Computed values

BaAgTeCl (P4/nmm) | r2SCAN+rVV10 | Ag 4d electron count per atom (filled states): 9.9 | silver 4d band centre (filled states only, valence band top at zero): -3.90 eV | Ba 5p electron count per atom (filled states): 6.0 | barium 5p band centre (filled states only, valence band top at zero): -12.94 eV | Te 5s electron count per atom (filled states): 1.8 | tellurium 5s band centre (filled states only, valence band top at zero): -10.68 eV
TiNi<sub>4</sub>Rh (F-43m) | r2SCAN | real part of the dielectric function at 633 nm: -3.6 | imaginary part of the dielectric constant at a wavelength of 633 nm: 33
K<sub>2</sub>Mn<sub>3</sub>Cl<sub>8</sub> (C2/m) | HSE06 | calculated energy gap: 5.12 eV
La2Ni4PdSi3 (P-4m2) | r2SCAN | ε<sub>2</sub> at 3 eV excluding the intraband (Drude) term: 9.8 | ε<sub>2</sub> at 5 eV excluding the intraband (Drude) term: 8.5